{"compound": "LiIrPb2O6", "space_group": "R3", "method": "hybrid DFT (HSE06)", "remark": "without LO-TO splitting", "maximum zone-center phonon frequency (no LO-TO splitting) [1/cm]": 559}
{"compound": "In3 Sc5", "space_group": "Cmmm, No. 65", "method": "DFT-PBEsol", "remark": "without LO-TO splitting", "maximum zone-center phonon frequency (no LO-TO splitting) [1/cm]": 238}